| compound | space group | case | functional | average outward breathing displacement of the defect's nearest neighbours [Å] | largest displacement magnitude among host-lattice atoms [Å] |
|---|---|---|---|---|---|
| Cs2MgH4 | I4/mmm | neutral Cs vacancy, 63-atom cell | r2SCAN | 0.082 | 0.097 |